Calculations on NiCp2 adsorbed on amorphous SiO2 with 4.1 OH per nm² (molecularly adsorbed at 0.69 per nm²) with r2SCAN+rVV10 (remark: this method missed its lab check; one small patch, and a learned potential made the glass; the surface is metastable, as it has a lower form) yield an E_ads (negative for stable adsorption) of -0.85 eV.

With r²SCAN, we obtain for ZnInGaO₄ (R3m, rhombohedral) (ordered approximant) an on-site force constant of Zn along the softest direction of 10.4 eV/Å², an on-site IFC of Zn (intermediate axis) of 10.4 eV/Å² and an on-site IFC of Zn (stiffest axis) of 11.1 eV/Å².